Calculated properties

formula, space group, functional, remark, formation energy referenced to the Cccm phases of Ca₄BiTe₂Br and Ca₄SbTe₂Br [meV atom⁻¹]
Ca8BiSbTe4Br2, C222, sX-LDA, doubtful: it includes the strain energy of another functional's geometry, 0.087